According to DFT-HSE06, a silicon dangling bond with three silicon neighbors after chlorine addition, close to the interface of Al₂O₃ with Si(001) (0.9 Å into the Si from interface 1, the upper (001) face of Si against Al2O3) (remark: one site in one model; one charge is only metastable; a lower structure may be missing; the passivant doesn't stay bonded at the defect; the defect moves or rebonds away from this site; this method missed its lab check) has a Fermi energy relative to the Si VBM at which charge states -1 and -2 are equally stable of 1.24 eV.
At the DFT-HSE06 level, an O vacancy near the interface of SiO2 on Si(001) under 1.5% biaxial tension (2.7 Å into the amorphous SiO2 from interface 1, at a site bonded to 2 Si) (remark: one site in one model; one charge is only metastable; not converged with the cell's size; this method missed its lab check) shows a Fermi energy relative to the Si VBM at which charge states +2 and +1 are equally stable of -0.10 eV, an energy from the +2/+1 defect level up to the conduction band minimum of silicon of 0.97 eV, a Fermi level above the amorphous SiO₂ VBM at which charge states +2 and +1 have equal formation energy of 3.59 eV, a separation between the amorphous SiO₂ conduction-band edge and the +2/+1 trap level, EC − Et of 3.88 eV, a Fermi energy relative to the Si VBM at which charge states +2 and 0 are equally stable of -1.59 eV and an energy from the +2/0 defect level up to the conduction band minimum of silicon of 2.47 eV.
According to TASK, interstitial H near the Si(001)/Si₂N₂O interface (4.5 Å into the amorphous Si2N2O from interface 2, bonded to 1 N at charge +1, bonded to 2 Si at charge -1) (remark: one site in one model; one charge is only metastable; the same calculation in HSE06 missed its lab check) has a Fermi energy relative to the Si VBM at which charge states 0 and -1 are equally stable of -0.64 eV.
According to DFT-r2SCAN, a near-interface Si vacancy in HfO₂/Si(001) (3.1 Å into the Si from interface 1, the upper (001) face of Si against HfO2, at a site bonded to 4 Si) (remark: one site in one model; includes a wider rearrangement of the stack; the carrier is trapped on other atoms nearby; not converged with the cell's size; the same calculation in HSE06 missed its lab check) has a Fermi energy relative to the Si VBM at which charge states +2 and +1 are equally stable of 0.38 eV.
At the DFT-r2SCAN level, interstitial H near the interfaces of the Hf₀.₅Zr₀.₅O₂/SiO₂/Si(001) structure (4.8 Å into the amorphous Hf0.5Zr0.5O2 from interface 2, the first interface of SiO2 with Hf0.5Zr0.5O2, bonded to 1 O at charge +1, bonded to 1 Hf + 2 Zr at charge -1) (remark: one site in one model; one charge is only metastable; the H stays a proton, with its electrons on the stack's own atoms; the same calculation in HSE06 missed its lab check) shows a Fermi energy relative to the Si VBM at which charge states +1 and 0 are equally stable of 0.95 eV and a Fermi energy relative to the Si VBM at which charge states 0 and -1 are equally stable of -1.05 eV.
According to TASK, a Si dangling bond back-bonded to three Si atoms near the interface of a Si(001)/SiO₂/Al₂O₃ stack (0.7 Å into the Si from interface 4, the lower (001) face of Si against SiO2) (remark: one site in one model; the same calculation in HSE06 failed its lab check) has a Fermi energy relative to the Si VBM at which charge states 0 and -1 are equally stable of 0.70 eV.
According to TASK, an O vacancy near the interface of HfO₂/SiO₂ on Si(001) (0.1 Å into the amorphous SiO2 from interface 1, the upper (001) face of Si against SiO2, at a site bonded to 2 Si) (remark: one site in one model; one charge is only metastable; the same calculation in HSE06 missed its lab check) has a Fermi energy relative to the Si VBM at which charge states 0 and -1 are equally stable of 3.34 eV, a Fermi energy relative to the Si VBM at which charge states 0 and -2 are equally stable of 2.38 eV and a Fermi energy relative to the Si VBM at which charge states -1 and -2 are equally stable of 1.41 eV.
According to HISS, interstitial O near the Si(001)/Si₄O₅N₂ interface (5.0 Å into the amorphous Si4O5N2 from interface 2, bonded to 1 N + 1 Si at charge 0, bonded to 2 Si at charge -2) (remark: one site in one model; its depth differs with its charge; the same calculation in HSE06 missed its lab check) has a Fermi energy relative to the Si VBM at which charge states 0 and -2 are equally stable of 0.83 eV.
At the DFT-HSE06 level, N-vacancy defect near the interface between Si₃N₄ and Si(001) (0.3 Å into the amorphous Si3N4 from interface 1, at a site bonded to 3 Si) (remark: one site in one model; a nearby site is lower; a lower state of another sort isn't counted; the carrier is trapped on other atoms nearby; the defect moves or rebonds away from this site; not converged with the cell's size; this method missed its lab check) shows a Fermi energy relative to the Si VBM at which charge states +1 and 0 are equally stable of 0.00 eV, an energy from the +1/0 defect level up to the conduction band minimum of silicon of 1.12 eV, a Fermi level above the amorphous Si₃N₄ VBM at which charge states +1 and 0 have equal formation energy of 1.50 eV and a separation between the amorphous Si₃N₄ conduction-band edge and the +1/0 trap level, EC − Et of 2.94 eV.